{"compound": "bare (111)-oriented rhodium surface", "system": "surface Rh atom (bonded to 9 Rh, and to 2 C of the adsorbate; 0.2 Å above the adsorbate-free surface's top heavy atom; one of 2 alike) beside intact adsorbed pyrrole, areal coverage of 1.01 per square nanometer", "method": "r2SCAN+rVV10", "shortest bond length Rh-Rh [Å]": 2.67, "longest bond length Rh-Rh [Å]": 2.82, "shortest bond length Rh-C (to the adsorbate) [Å]": 2.11, "longest bond length Rh-C (to the adsorbate) [Å]": 2.16}